First-principles data

| Formula | Theory | Remark | Zero-frequency dielectric constant |
|---|---|---|---|
| amorphous Si50Al35La15 oxide | r2SCAN | a learned potential made the glass | 8.38 |
| amorphous 25.8Al2O3-40.3SrO-34SiO2 (mol%) | r2SCAN | a learned potential made the glass | 8.22 |
| amorphous Ge8Se77S15 | r2SCAN | a learned potential made the glass | 7.51 |
| amorphous 32.6In2O3-48.5SnO2-18.9Al2O3 (mol%) | r2SCAN | a learned potential made the glass | 14.8 |